Calculated properties

When In2PSb [R3m] (+3% shear strain between [1-100] and [11-20]) is calculated with r²SCAN, the energy relative to the unstrained cell is 2.128 meV/atom and the shear stress is 0.797 GPa.

We ran non-SCC DFTB (tight binding) on alpha-cristobalite SiO2 and found that its elastic Debye temperature is 559.0 K. When it is measured, the Debye temperature is 475 K (cristobalite, low-temperature limit).

When the cadmium tin oxide CdSnO3 [C2/m] (-1% biaxial strain in the (001) plane) is calculated with r²SCAN, the electron effective mass is 0.20 m_e.

We ran GW (G₀W₀@PBE) on cubic perovskite AlLaO3 (+2% uniaxial strain along [110]) and found that its calculated band gap is 4.50 eV. As measured, unstrained AlLaO3 (perovskite) has a band gap of 5.6 eV (d-state bandgap).